* MgLaNO (100) surface in No. 29, slab thickness = 5.7 Å: PBEsol ionisation energy 3.39 eV